First-principles data

OH-terminated α-cristobalite SiO₂(101) with 4.9 single Si-OH groups per nm², band of the bend of OH bonded to Si (the higher in wavenumber of 2 such; one mode per cell) at the reacting site after the step O-H* + SiH3(NiPr2) → O-SiH3* + HNiPr2, 1.6 nm² per periodic cell; DFT-PBEsol (remark: not checked against measurements; the product may have lower forms; less sure, as it couples to atoms that were held); IR intensity per cell with the field normal to the surface: 14 km/mol
otherwise H-covered Si(110), band of the bend of SiH bonded to Ge and two Si (2 modes per cell) at the reacting site after the step Cl* + H* → HCl(g) (at two bonded surface atoms (Ge-Cl and Ge-H)), 1.3 nm² cell; r²SCAN+rVV10 (remark: not checked against measurements; this method's intensities are noisy on Si and Ge, and weak ones by twofold or more; the product may have lower forms); IR intensity per cell with the field normal to the surface: 1.8 km/mol
hydroxylated m-ZrO₂(-111) surface at a bridging OH coverage of 4.5 nm⁻², band of the antisymmetric Mo-O stretch of O bonded to Mo and Zr (2 modes per cell) at the reacting site after the step O-H* + MoO2Cl2 → O-MoO2Cl* + HCl, 1.3 nm² per periodic cell; DFT-PBEsol (remark: not checked against measurements; the product may have lower forms); IR intensity per cell with the field normal to the surface: 37 km/mol
pristine (0001) face of beta-Si₃N₄, band of the antisymmetric C-H stretch of CH3 bonded to N (mixed with the symmetric C-H stretch of CH3 bonded to C; the lower in wavenumber of 2 such; 2 modes per cell) at the reacting site after the step Hf(NEtMe)4 → Hf(NEtMe)3* + NEtMe*, 1.5 nm² per periodic cell; r²SCAN+rVV10 (remark: not checked against measurements; the product may have lower forms); IR intensity per cell with the field normal to the surface: 1.0 km/mol
AlN(0001) with OH and H₂O coadsorbed in a 3:1 ratio and occupying all top-layer Al sites, band of the rock of OH2 bonded to Al (3 modes per cell), 1.0 nm² per periodic cell; r²SCAN+rVV10 (remark: not checked against measurements; the slab has an unscreened polarization field; noisy force constants); IR intensity per cell with the field normal to the surface: 25 km/mol
hydroxylated α-Al₂O₃(0001) with a bridging OH density of 15.3 nm⁻², band of the bend of OH bonded to two Al and Hf (mixed with the rock of CH3 bonded to O; the highest in wavenumber of 3 such; one mode per cell) at the reacting site after the step O-H* + Hf(MeCp)2Me(OMe) → O-Hf(MeCp)2(OMe)* + CH4, 1.4 nm² per periodic cell; rev-vdW-DF2 (remark: not checked against measurements; the product may have lower forms); IR intensity per cell with the field normal to the surface: 6.8 km/mol
hydroxylated cubic bixbyite In₂O₃(111) at a bridging OH coverage of 3.4 per nm², band of the antisymmetric Mo-O stretch of O bonded to In and Mo (2 modes per cell) at the reacting site after the step O-H* + MoO2Cl2 → O-MoO2Cl* + HCl, 1.8 nm² per periodic cell; rev-vdW-DF2 (remark: not checked against measurements; the product may have lower forms); IR intensity per cell with the field normal to the surface: 5.8 km/mol
Ge(110) surface with all other sites capped by H, band of the bend of SiH bonded to two Cl and Ge (the higher in wavenumber of 2 such; one mode per cell) at the reacting site after the step SiH2Cl2(g) → SiHCl2* + H* (at two bonded surface atoms (bare Ge and bare Ge)), 1.4 nm² per periodic cell; DFT-PBEsol (remark: not checked against measurements; the product may have lower forms); IR intensity per cell with the field normal to the surface: 0.0 km/mol